First-principles data

Q: What does HISS give for Al1 Ge1 (space group Cm, No. 8)?
A: The average volume per atom is 20.6 Å^3/atom.

Task: estimate the MACE-MPA-0 (machine-learned potential) result for Al2 Ga2 N3 P1 (space group Cm, No. 8).
Answer: average volume per atom 13.5 Å^3/atom